At the r2SCAN + Landauer transport level, Cl at the (112̄2)[11̄00] symmetric tilt grain boundary in hcp Ru (dopant on Ru site, 4.23 dopant atoms/nm²) (remark: this method missed its lab check on pure metals' clean boundaries; may not be converged) shows a specific resistance added to the clean boundary's of 0.271 fΩ m², a specific resistance of 0.663 fΩ m², a mean electron reflection probability of 52.6 % and a Landauer conductance per area of 0.7942 ×10¹⁵ S/m². At the LAK + Landauer transport level, asymmetric Σ75 boundary between bcc Mo grains with (3 4̄ 0) and (2 1̄1 10) boundary planes, misorientation 52.2°, with an interstitial H atom (MLFF-screened site, rank 107 out of 210 counting from the most stable, areal solute concentration 0.67 atoms/nm²) (remark: the same calculation in r2SCAN missed its lab check on pure metals' clean boundaries) shows a specific resistance added to the clean boundary's of 0.016 fΩ m², a specific resistance of 1.01 fΩ m², a mean electron reflection probability (incident from the (3 -4 0) grain) of 53.9 %, a mean electron reflection probability (incident from the (2 -11 10) grain) of 53.2 % and a Landauer conductance per area of 0.5278 ×10¹⁵ S/m². At the PBEsol + Landauer transport level, P-decorated Σ5 (210)[001] symmetric tilt GB in face-centred cubic Cu (dopant on Cu site, 3.5 dopant atoms/nm²) (remark: the same calculation in r2SCAN missed its lab check on pure metals' clean boundaries; the solute changed the boundary's structure; may not be converged) shows a specific resistance added to the clean boundary's of 0.385 fΩ m², a specific resistance of 0.524 fΩ m², a mean electron reflection probability of 37.8 % and a Landauer conductance per area of 0.7211 ×10¹⁵ S/m².